Calculations on Sr2SnS4 in Ama2, orthorhombic with DD-RSH-CAM with spin-orbit coupling yield a calculated band-gap energy of 4.29 eV.
Calculations on a (100)-oriented surface of Ti2VO4 in Fdd2, orthorhombic with r²SCAN yield a surface energy γ of 1.67 J/m2.
Calculations on ZrMo7 in Im-3m, cubic with r²SCAN yield a V/N of 16.2 Å³/atom.
Calculations on a (001)-oriented surface of InAsS in Pnma, orthorhombic with r2SCAN+rVV10 yield a surface energy γ of 0.21 J/m2.
With r²SCAN, we obtain for a (121)-oriented surface of K5Te3 in I4/m, tetragonal an ionization potential of 3.16 eV.
Calculations on Ag2ZrTeO6 in R3, rhombohedral with HSE06 yield a calculated Eg^dir of 2.47 eV and a calculated E_gap with SO coupling of 2.38 eV.
Calculations on Mg3MoN4 in Pmn21, orthorhombic with AMSET (on r2SCAN's bands) yield an electron mobility (μe) of the cell's absorber of 9.1 cm²/Vs and a hole mobility in the cell of 9.7 cm²/Vs.
With r²SCAN, we obtain for zeta-Mn2N an E_form of -0.46 eV per atom.
Calculations on MgAl2SiN4 in I-42m, tetragonal with the RPA on formation and cohesion (on r2SCAN's orbitals) yield an E_coh (RPA) of 5.34 eV per atom and a compound formation energy from RPA total energies of -1.42 eV per atom.
With r²SCAN, we obtain for Ni6GaSi in P4/mmm, tetragonal a magnetization M of 0.16 Bohr magnetons per atom.
Calculations on Fe4Ni5Zn in Pmmm, orthorhombic with r²SCAN (remark: the magnetic order is undecided) yield a maximum local magnetic moment of 3.02 Bohr magnetons, a magnetization of 1.50 T, an abs(P(EF)) of 47 % and an energy change from FM to the most stable non-FM ordering of 3 meV per magnetic atom.
With r2SCAN+U, we obtain for BaCaFe4O7 in Cc an E_form of -2.11 eV per atom.